Computed values

The lithium-calcium pair (Li_Al–Ca_Al) in AlN (charge 0, spin 1/2, about C1 symmetry, nucleus: Ca with 5 N at 2.21 to 2.89 Å, part of the defect, 2.48 Å from the atom with the most spin) was studied in hybrid DFT (HSE06), where its ⁴³Ca quadrupolar coupling constant CQ equals -1.57 MHz, its quadrupolar asymmetry parameter ηQ equals 0.88, its net unpaired spin inside the atomic Voronoi polyhedron equals 0.013 electrons, its s-orbital spin population in the atom's PAW sphere equals 0.002 electrons, its p contribution to the site's PAW-sphere spin magnetisation equals 0.002 electrons and its atomic d spin population ρd (PAW sphere) equals 0.005 electrons.